Calculated properties

Calculations on In-P bond breaking by H2O in the water-solvated In(OH)<sub>2</sub>(H<sub>2</sub>O)-PH<sub>2</sub> cluster model of InP (4 further explicit waters, in pure water, hydrolysis) with ωB97M-V/SMD//B3LYP-D4 (remark: this method missed its lab check; rough, as its top isn't a saddle; the metal has fewer neighbors than in many solids, so may react far more easily than its film; the metal may hold too few waters; ωB97M-V's barriers on metals are below measured ones) yield a gas-phase electronic part of the Gibbs energy barrier at 25 °C of 217.6 kJ/mol, a continuum solvation part of the Gibbs energy barrier at 25 °C of -86.4 kJ/mol, a zero-point part of the Gibbs energy barrier at 25 °C of -16.3 kJ/mol, a thermal enthalpy part of the Gibbs energy barrier at 25 °C of 4.6 kJ/mol and an entropic (-TΔS) part of the Gibbs energy barrier at 25 °C of -11.5 kJ/mol.

Calculations on water-induced Si–O bond scission of Si(OH)<sub>3</sub>-OH in aqueous medium (3 further explicit waters, in pure water, associative path) with ωB97M-V/SMD//B3LYP-D4 (remark: this method missed its lab check) yield a gas-phase electronic part of the Gibbs energy barrier at 25 °C of 8.6 kJ/mol, a continuum solvation part of the Gibbs energy barrier at 25 °C of 19.2 kJ/mol, a zero-point part of the Gibbs energy barrier at 25 °C of 16.4 kJ/mol, a thermal enthalpy part of the Gibbs energy barrier at 25 °C of -5.9 kJ/mol and an entropic (-TΔS) part of the Gibbs energy barrier at 25 °C of 54.9 kJ/mol.

Calculations on the aqueous reaction Si(NH<sub>2</sub>)<sub>2</sub>NH(SiH<sub>2</sub>NH) (ring cluster model of silicon nitride) + HF<sub>2</sub>⁻ with Si–N cleavage at Si(NH<sub>2</sub>)<sub>2</sub>-NH (3 further explicit waters, etchant at 1 mol/L, associative path) with ωB97M-V/SMD//B3LYP-D4 (remark: this method missed its lab check; ωB97M-V's Si-N barriers are far below those from measured etch rates) yield a gas-phase electronic part of the Gibbs energy barrier at 25 °C of 14.2 kJ/mol, a continuum solvation part of the Gibbs energy barrier at 25 °C of -35.9 kJ/mol, a zero-point part of the Gibbs energy barrier at 25 °C of 11.2 kJ/mol, a thermal enthalpy part of the Gibbs energy barrier at 25 °C of 2.4 kJ/mol and an entropic (-TΔS) part of the Gibbs energy barrier at 25 °C of 46.3 kJ/mol.

Calculations on the oxidation by aqueous HO<sub>2</sub>⁻ of the Si-Si bond at a (100)-like SiHF-Si edge site of the H-terminated Si10 cage model of silicon (3 further explicit waters, etchant at 1 mol/L, multistep oxidation) with ωB97M-V/SMD//B3LYP-D4 (remark: this method missed its lab check) yield a gas-phase electronic part of the Gibbs energy barrier at 25 °C of 21.3 kJ/mol, a continuum solvation part of the Gibbs energy barrier at 25 °C of 8.3 kJ/mol, a zero-point part of the Gibbs energy barrier at 25 °C of -3.3 kJ/mol, a thermal enthalpy part of the Gibbs energy barrier at 25 °C of -2.2 kJ/mol and an entropic (-TΔS) part of the Gibbs energy barrier at 25 °C of 4.9 kJ/mol.

Calculations on H<sub>3</sub>PO<sub>4</sub>-mediated Si–N bond scission in aqueous solution at a Si(OH)-NH vertex of the Si<sub>4</sub>(NH)<sub>6</sub> cage (silicon nitride cluster model, H on the other vertices) (3 further explicit waters, etchant at 1 mol/L, associative path) with ωB97M-V/SMD//B3LYP-D4 (remark: this method missed its lab check; ωB97M-V's Si-N barriers are far below those from measured etch rates) yield a gas-phase electronic part of the Gibbs energy barrier at 25 °C of 14.0 kJ/mol, a continuum solvation part of the Gibbs energy barrier at 25 °C of -12.0 kJ/mol, a zero-point part of the Gibbs energy barrier at 25 °C of 4.2 kJ/mol, a thermal enthalpy part of the Gibbs energy barrier at 25 °C of -3.0 kJ/mol and an entropic (-TΔS) part of the Gibbs energy barrier at 25 °C of 7.3 kJ/mol.

Calculations on the Si(NHSiH<sub>3</sub>)<sub>2</sub>F-NHSiH<sub>3</sub> + N(CH<sub>3</sub>)<sub>4</sub>⁺/OH⁻ reaction in water (Si–N cleavage, silicon nitride cluster model) (3 further explicit waters, etchant at 1 mol/L, its parts already together, associative path) with ωB97M-V/SMD//B3LYP-D4 (remark: this method missed its lab check; ωB97M-V's Si-N barriers are far below those from measured etch rates) yield a gas-phase electronic part of the Gibbs energy barrier at 25 °C of 118.3 kJ/mol, a continuum solvation part of the Gibbs energy barrier at 25 °C of -76.4 kJ/mol, a zero-point part of the Gibbs energy barrier at 25 °C of -4.5 kJ/mol, a thermal enthalpy part of the Gibbs energy barrier at 25 °C of -2.3 kJ/mol and an entropic (-TΔS) part of the Gibbs energy barrier at 25 °C of 2.8 kJ/mol.

With ωB97M-V/SMD//B3LYP-D4, we obtain for the aqueous cleavage of the Si-Si bond of SiH(OH)-SiH2 in the ring SiH(OH)(SiH2)3 (a cluster model of amorphous silicon) by HF (3 further explicit waters, etchant at 1 mol/L, associative path) (remark: this method missed its lab check) a gas-phase electronic part of the Gibbs energy barrier at 25 °C of 15.6 kJ/mol, a continuum solvation part of the Gibbs energy barrier at 25 °C of -13.8 kJ/mol, a zero-point part of the Gibbs energy barrier at 25 °C of 3.4 kJ/mol, a thermal enthalpy part of the Gibbs energy barrier at 25 °C of 0.8 kJ/mol and an entropic (-TΔS) part of the Gibbs energy barrier at 25 °C of 48.6 kJ/mol.

Calculations on HF<sub>2</sub>⁻-mediated Si–N bond breaking in the Si(NH<sub>2</sub>)F<sub>2</sub>-NHSiH<sub>3</sub> cluster model of silicon nitride in water (3 further explicit waters, etchant at 1 mol/L, associative path) with ωB97M-V/SMD//B3LYP-D4 (remark: this method missed its lab check; ωB97M-V's Si-N barriers are far below those from measured etch rates) yield a gas-phase electronic part of the Gibbs energy barrier at 25 °C of 38.2 kJ/mol, a continuum solvation part of the Gibbs energy barrier at 25 °C of -7.9 kJ/mol, a zero-point part of the Gibbs energy barrier at 25 °C of -2.7 kJ/mol, a thermal enthalpy part of the Gibbs energy barrier at 25 °C of -4.9 kJ/mol and an entropic (-TΔS) part of the Gibbs energy barrier at 25 °C of 10.3 kJ/mol.

With ωB97M-V/SMD//B3LYP-D4, we obtain for the aqueous-phase oxidation of Si(SiH<sub>3</sub>)<sub>2</sub>(OH)-GeH<sub>3</sub> (a cluster representing SiGe) at the Si-Ge bond by the HO<sub>2</sub>⁻ ion (3 further explicit waters, etchant at 1 mol/L, multistep oxidation) (remark: this method missed its lab check; ωB97M-V's barriers for Ge and SiGe are far above those from measured etch rates) a gas-phase electronic part of the Gibbs energy barrier at 25 °C of 11.2 kJ/mol, a continuum solvation part of the Gibbs energy barrier at 25 °C of 12.1 kJ/mol, a zero-point part of the Gibbs energy barrier at 25 °C of -2.8 kJ/mol, a thermal enthalpy part of the Gibbs energy barrier at 25 °C of -0.8 kJ/mol and an entropic (-TΔS) part of the Gibbs energy barrier at 25 °C of 2.9 kJ/mol.

Calculations on the aqueous cleavage of the Al-O bond of Al(OH)2(H2O)-OAl(OH)2(H2O) (a cluster model of Al2O3) by H2PO4⁻ (3 further explicit waters, etchant at 1 mol/L, a path on which the metal first binds the new group) with ωB97M-V/SMD//B3LYP-D4 (remark: this method missed its lab check; the metal has fewer neighbors than in many solids, so may react far more easily than its film; the metal may hold too few waters; ωB97M-V's barriers on metals are below measured ones; forms with a further bridge, which can be much lower, were left out) yield a gas-phase electronic part of the Gibbs energy barrier at 25 °C of 37.9 kJ/mol, a continuum solvation part of the Gibbs energy barrier at 25 °C of -1.4 kJ/mol, a zero-point part of the Gibbs energy barrier at 25 °C of -0.1 kJ/mol, a thermal enthalpy part of the Gibbs energy barrier at 25 °C of -2.7 kJ/mol and an entropic (-TΔS) part of the Gibbs energy barrier at 25 °C of 5.4 kJ/mol.

With ωB97M-V/SMD//B3LYP-D4, we obtain for the aqueous oxidation of the Si-Si bond of SiF-Si at a corner of a ten-atom cage cut from silicon and capped with H, as on a (111) face (a cluster model of silicon) by H2O2 (3 further explicit waters, etchant at 1 mol/L, multistep oxidation) (remark: this method missed its lab check) a gas-phase electronic part of the Gibbs energy barrier at 25 °C of 31.0 kJ/mol, a continuum solvation part of the Gibbs energy barrier at 25 °C of 1.3 kJ/mol, a zero-point part of the Gibbs energy barrier at 25 °C of -2.2 kJ/mol, a thermal enthalpy part of the Gibbs energy barrier at 25 °C of -2.2 kJ/mol and an entropic (-TΔS) part of the Gibbs energy barrier at 25 °C of 59.6 kJ/mol.

With ωB97M-V/SMD//B3LYP-D4, we obtain for the aqueous cleavage of the Si-O bond of SiF3-OSi(CH3)3 (a cluster model of a silylated oxide or low-k film) by water (helped by H3PO4) (3 further explicit waters, etchant at 1 mol/L, associative path) (remark: this method missed its lab check) a gas-phase electronic part of the Gibbs energy barrier at 25 °C of 10.5 kJ/mol, a continuum solvation part of the Gibbs energy barrier at 25 °C of -29.2 kJ/mol, a zero-point part of the Gibbs energy barrier at 25 °C of 11.7 kJ/mol, a thermal enthalpy part of the Gibbs energy barrier at 25 °C of -3.5 kJ/mol and an entropic (-TΔS) part of the Gibbs energy barrier at 25 °C of 66.4 kJ/mol.

Calculations on In-As bond breaking by H2O in the water-solvated InCl<sub>2</sub>(H<sub>2</sub>O)-AsH<sub>2</sub> cluster model of InAs (3 further explicit waters, in pure water, hydrolysis) with ωB97M-V/SMD//B3LYP-D4 (remark: this method missed its lab check; the metal has fewer neighbors than in many solids, so may react far more easily than its film; the metal may hold too few waters; ωB97M-V's barriers on metals are below measured ones) yield a gas-phase electronic part of the Gibbs energy barrier at 25 °C of 33.6 kJ/mol, a continuum solvation part of the Gibbs energy barrier at 25 °C of 16.9 kJ/mol, a zero-point part of the Gibbs energy barrier at 25 °C of -6.6 kJ/mol, a thermal enthalpy part of the Gibbs energy barrier at 25 °C of -2.4 kJ/mol and an entropic (-TΔS) part of the Gibbs energy barrier at 25 °C of 50.6 kJ/mol.

Calculations on the hydrolytic cleavage by liquid water of the Si–O bond in Si(NHSiH<sub>3</sub>)(OSiH<sub>3</sub>)(OH)-OSiH<sub>3</sub> (a molecular model of SiO_xN_y) (3 further explicit waters, in pure water, associative path) with ωB97M-V/SMD//B3LYP-D4 (remark: this method missed its lab check) yield a gas-phase electronic part of the Gibbs energy barrier at 25 °C of 13.3 kJ/mol, a continuum solvation part of the Gibbs energy barrier at 25 °C of -3.9 kJ/mol, a zero-point part of the Gibbs energy barrier at 25 °C of 16.6 kJ/mol, a thermal enthalpy part of the Gibbs energy barrier at 25 °C of -7.9 kJ/mol and an entropic (-TΔS) part of the Gibbs energy barrier at 25 °C of 64.5 kJ/mol.

With ωB97M-V/SMD//B3LYP-D4, we obtain for the aqueous cleavage of the Ga-N bond of [Ga(OH)3-NH2]⁻ (a cluster model of GaN in an alkali) by HF with H3O⁺ (3 further explicit waters, etchant at 1 mol/L, its parts already together, a path on which the metal first binds the new group) (remark: this method missed its lab check; the metal has fewer neighbors than in many solids, so may react far more easily than its film; the metal may hold too few waters; ωB97M-V's barriers on metals are below measured ones) a gas-phase electronic part of the Gibbs energy barrier at 25 °C of 11.2 kJ/mol, a continuum solvation part of the Gibbs energy barrier at 25 °C of 33.0 kJ/mol, a zero-point part of the Gibbs energy barrier at 25 °C of -8.1 kJ/mol, a thermal enthalpy part of the Gibbs energy barrier at 25 °C of 0.2 kJ/mol and an entropic (-TΔS) part of the Gibbs energy barrier at 25 °C of -1.2 kJ/mol.

With ωB97M-V/SMD//B3LYP-D4, we obtain for wet-chemical oxidation of the Si-H bond in Si(OH)<sub>2</sub>F-H with an aqueous H<sub>2</sub>O<sub>2</sub> solution (3 further explicit waters, etchant at 1 mol/L, multistep oxidation) (remark: this method missed its lab check) a gas-phase electronic part of the Gibbs energy barrier at 25 °C of 37.4 kJ/mol, a continuum solvation part of the Gibbs energy barrier at 25 °C of 12.1 kJ/mol, a zero-point part of the Gibbs energy barrier at 25 °C of 2.9 kJ/mol, a thermal enthalpy part of the Gibbs energy barrier at 25 °C of -1.8 kJ/mol and an entropic (-TΔS) part of the Gibbs energy barrier at 25 °C of 52.9 kJ/mol.

Calculations on the aqueous cleavage of the Si-Cl bond of Si(SiH3)3-Cl (a cluster model of silicon after a halogen's etch) by HO2⁻ (keeping its O-O bond) (3 further explicit waters, etchant at 1 mol/L, associative path) with ωB97M-V/SMD//B3LYP-D4 (remark: this method missed its lab check; rough, as its top isn't a saddle) yield a gas-phase electronic part of the Gibbs energy barrier at 25 °C of -94.2 kJ/mol, a continuum solvation part of the Gibbs energy barrier at 25 °C of 74.7 kJ/mol, a zero-point part of the Gibbs energy barrier at 25 °C of 4.2 kJ/mol, a thermal enthalpy part of the Gibbs energy barrier at 25 °C of -0.2 kJ/mol and an entropic (-TΔS) part of the Gibbs energy barrier at 25 °C of 54.0 kJ/mol.

Calculations on the cleavage of the Ge-O bond in the Ge model cluster GeH<sub>2</sub>(GeH<sub>3</sub>)-OH by aqueous HCl (3 further explicit waters, etchant at 1 mol/L, its parts already together, associative path) with ωB97M-V/SMD//B3LYP-D4 (remark: this method missed its lab check) yield a gas-phase electronic part of the Gibbs energy barrier at 25 °C of -24.4 kJ/mol, a continuum solvation part of the Gibbs energy barrier at 25 °C of -0.5 kJ/mol, a zero-point part of the Gibbs energy barrier at 25 °C of -0.7 kJ/mol, a thermal enthalpy part of the Gibbs energy barrier at 25 °C of 1.4 kJ/mol and an entropic (-TΔS) part of the Gibbs energy barrier at 25 °C of 48.0 kJ/mol.

Calculations on the aqueous cleavage of the Si-H bond of Si(OH)-H on an edge of a ten-atom cage cut from silicon and capped with H, as on a (100) face (a cluster model of silicon) by F⁻ (3 further explicit waters, etchant at 1 mol/L, associative path) with ωB97M-V/SMD//B3LYP-D4 (remark: this method missed its lab check) yield a gas-phase electronic part of the Gibbs energy barrier at 25 °C of -84.4 kJ/mol, a continuum solvation part of the Gibbs energy barrier at 25 °C of 106.3 kJ/mol, a zero-point part of the Gibbs energy barrier at 25 °C of 0.4 kJ/mol, a thermal enthalpy part of the Gibbs energy barrier at 25 °C of -5.1 kJ/mol and an entropic (-TΔS) part of the Gibbs energy barrier at 25 °C of 69.3 kJ/mol.

Calculations on the aqueous oxidation of the Si-Si bond of SiH2(OH)-SiH2CH3 (a cluster model of carbon-doped silicon) by H2O2 (3 further explicit waters, etchant at 1 mol/L, multistep oxidation) with ωB97M-V/SMD//B3LYP-D4 (remark: this method missed its lab check) yield a gas-phase electronic part of the Gibbs energy barrier at 25 °C of -1.1 kJ/mol, a continuum solvation part of the Gibbs energy barrier at 25 °C of 54.7 kJ/mol, a zero-point part of the Gibbs energy barrier at 25 °C of 3.7 kJ/mol, a thermal enthalpy part of the Gibbs energy barrier at 25 °C of -4.9 kJ/mol and an entropic (-TΔS) part of the Gibbs energy barrier at 25 °C of 61.6 kJ/mol.

Calculations on the cleavage of the Ge–H bond in the germanium cluster model GeH<sub>2</sub>(GeH<sub>3</sub>)–H by HF in aqueous solution (3 further explicit waters, etchant at 1 mol/L, direct path with no adduct) with ωB97M-V/SMD//B3LYP-D4 (remark: this method missed its lab check; ωB97M-V's barriers for Ge and SiGe are far above those from measured etch rates) yield a gas-phase electronic part of the Gibbs energy barrier at 25 °C of 132.6 kJ/mol, a continuum solvation part of the Gibbs energy barrier at 25 °C of -32.8 kJ/mol, a zero-point part of the Gibbs energy barrier at 25 °C of -2.6 kJ/mol, a thermal enthalpy part of the Gibbs energy barrier at 25 °C of 0.3 kJ/mol and an entropic (-TΔS) part of the Gibbs energy barrier at 25 °C of 47.7 kJ/mol.

Calculations on the aqueous Ga(OH)<sub>2</sub>(H<sub>2</sub>O)-PH<sub>2</sub> + HBr reaction (Ga–P cleavage, GaP cluster model) (3 further explicit waters, etchant at 1 mol/L, its parts already together, a path on which the metal first binds the new group) with ωB97M-V/SMD//B3LYP-D4 (remark: this method missed its lab check; the metal has fewer neighbors than in many solids, so may react far more easily than its film; the metal may hold too few waters; ωB97M-V's barriers on metals are below measured ones) yield a gas-phase electronic part of the Gibbs energy barrier at 25 °C of 89.3 kJ/mol, a continuum solvation part of the Gibbs energy barrier at 25 °C of -11.1 kJ/mol, a zero-point part of the Gibbs energy barrier at 25 °C of -9.6 kJ/mol, a thermal enthalpy part of the Gibbs energy barrier at 25 °C of -3.6 kJ/mol and an entropic (-TΔS) part of the Gibbs energy barrier at 25 °C of 8.4 kJ/mol.

Calculations on the Si(NH<sub>2</sub>)<sub>2</sub>(OH)-NHSiH<sub>3</sub> + N(CH<sub>3</sub>)<sub>4</sub>⁺/OH⁻ reaction in water (Si–N cleavage, silicon nitride cluster model) (3 further explicit waters, etchant at 1 mol/L, its parts already together, associative path) with ωB97M-V/SMD//B3LYP-D4 (remark: this method missed its lab check; ωB97M-V's Si-N barriers are far below those from measured etch rates) yield a gas-phase electronic part of the Gibbs energy barrier at 25 °C of 63.8 kJ/mol, a continuum solvation part of the Gibbs energy barrier at 25 °C of -11.0 kJ/mol, a zero-point part of the Gibbs energy barrier at 25 °C of -1.9 kJ/mol, a thermal enthalpy part of the Gibbs energy barrier at 25 °C of -6.0 kJ/mol and an entropic (-TΔS) part of the Gibbs energy barrier at 25 °C of 13.7 kJ/mol.

Calculations on F⁻-mediated splitting of Si(OH)<sub>3</sub>-OSiH<sub>3</sub> (SiO<sub>2</sub> model cluster) at its Si–O bond under aqueous conditions (6 further explicit waters, etchant at 1 mol/L, associative path) with ωB97M-V/SMD//B3LYP-D4 (remark: this method missed its lab check) yield a gas-phase electronic part of the Gibbs energy barrier at 25 °C of -76.0 kJ/mol, a continuum solvation part of the Gibbs energy barrier at 25 °C of 57.4 kJ/mol, a zero-point part of the Gibbs energy barrier at 25 °C of 15.0 kJ/mol, a thermal enthalpy part of the Gibbs energy barrier at 25 °C of -4.6 kJ/mol and an entropic (-TΔS) part of the Gibbs energy barrier at 25 °C of 65.1 kJ/mol.